Calculated properties

When rocksalt YN(001) (Fm-3m, #225) (7.3 Å film) is calculated with RPBE, the EA is 2.61 eV.

We ran HSE06@PBE on a film, in (110) orientation, of GaAs (about 10 Å thick, with Sb for the outermost As) and found that its EA is 3.87 eV.

We ran DFT (PBE) on a nanosheet of ordered W0.5Mo0.5S2 (Cm, #8) (1 layer) and found that its EA is 4.12 eV.

We ran optB88-vdW on a sheet of 1T-HfS2 (P-3m1) (3 layers) and found that its EA is 5.41 eV.

We ran PBE+D3(BJ) on C(110) (Fd-3m, #227) (7.5 Å film, hydrogen-capped) and found that its EA is 1.05 eV.

When ThSiO4(110) (I41/amd, #141) (10.1 Å film) is calculated with hybrid DFT (HSE06), the EA is 2.27 eV.

We ran PBE+D3 on a nanosheet of paraguanajuatite (Bi2Se3) (2 layers) and found that its EA is 5.08 eV.

We ran DFT (r2SCAN) on a (110) film of CuZnO2 (about 8 Å thick ({110} on the underlying tetragonal axes), with Ge for the outermost Cu) and found that its EA is 4.57 eV.